Calculated properties

LiBa2PtO6 (Fm-3m) was studied in r2SCAN, where its minimum Pt–O interatomic distance equals 1.92 Å, its minimum Li–O interatomic distance equals 2.13 Å and its minimum Ba–O interatomic distance equals 2.87 Å.